HfO₂/SiO₂/Si₀.₅Ge₀.₅(001) (channel strained to Si), mean line of the regular O atoms inside the amorphous SiO2 on the channel's lower face in a stack | HSE06 ΔSCF (remark: one small model of the interface; the alloy is an ordered stand-in; includes this model's interface dipole) | core-level O 1s binding energy (from the valence band maximum of Si0.5Ge0.5, calibrated to one measured line): 532.51 eV
a-SiO₂ functionalized with OH at 4.1 groups/nm², surface O atom (bonded to Si, and to Zn of the adsorbate; 0.4 Å below the adsorbate-free surface's top heavy atom; one of 2 alike) beside the adsorbed product of the step O-H* + O-Zn(OH)* → (O)2Zn* + H2O (earlier: ZnMe2 binds at O-H and loses Me as CH4, then H2O replaces the grafted group's Me with OH, releasing CH4), surface concentration Γ = 0.69 nm⁻² | HSE06 ΔSCF on r²SCAN+rVV10 geometries (remark: its lab check passed, but had no case like this; one small patch, and a learned potential made the glass; the surface is metastable, as it has a lower form; the product may have lower forms) | core-level O 1s binding energy (from the vacuum level of the adsorbate-free surface, calibrated to one measured line): 536.85 eV | core-level O 1s binding-energy shift (relative to the substrate's own line): -1.32 eV